[r2SCAN+rVV10] ordered RbSe₀.₅S₁.₅ in C2/c: n-type DOS effective mass = 4.1 m_0, conduction band effective density of states Nc at 300 K = 2.1e+20 cm^-3, spacing of the two lowest CBs = 0.75 eV, hole effective mass mh* = 2.6 m_0, hole DOS mass mdh = 4.4 m_0, hole effective density of states (Nv) at 300 K = 2.3e+20 cm^-3
[r2SCAN+rVV10] RbCeAgSe₃ in Cmcm: n-type DOS effective mass = 37 m_0, conduction band effective density of states Nc at 300 K = 5.6e+21 cm^-3, spacing of the two lowest CBs = 0.00 eV, hole effective mass mh* = 1.4 m_0, hole DOS mass mdh = 2.6 m_0, hole effective density of states (Nv) at 300 K = 1e+20 cm^-3
[r2SCAN+rVV10] Ga₂Te₂S in Imm2: n-type DOS effective mass = 0.60 m_0, conduction band effective density of states Nc at 300 K = 1.2e+19 cm^-3, spacing of the two lowest CBs = 0.25 eV, hole effective mass mh* = 0.61 m_0, hole DOS mass mdh = 1.1 m_0, hole effective density of states (Nv) at 300 K = 2.7e+19 cm^-3
[r2SCAN] HgCdO2 in C2/m: n-type DOS effective mass = 0.39 m_0, conduction band effective density of states Nc at 300 K = 6.1e+18 cm^-3, spacing of the two lowest CBs = 3.97 eV, hole effective mass mh* = 1.3 m_0, hole DOS mass mdh = 3.8 m_0, hole effective density of states (Nv) at 300 K = 1.9e+20 cm^-3